Computed values

free-standing (100) slab of monoclinic (P21/c) HfO2 with 6 cation layers, O → 2 F substitution, 1 per 27 Å² on each side; r²SCAN+rVV10 (remark: not checked against measurements); mean cation–O bond length for 4-coordinate O at the surface: 2.20 Å; Bader partial charge averaged over surface oxygen atoms bridging 4 cations: -1.36 e
isolated slab with 4 metal-atom layers built from bulk ferroelectric Pca21 ZrO2 in the (001) orientation, Ps along c, 1 × (F⁻ adsorbed on the + face, F replacing O on the − face) per cell of area 27 Å²; r²SCAN+rVV10 (remark: not checked against measurements); ⟨M–O⟩ bond length of 4-coordinated O at the positive polar (P⁺) termination: 2.19 Å; average Bader charge of 4-fold coordinated O on the positive polar surface: -1.36 e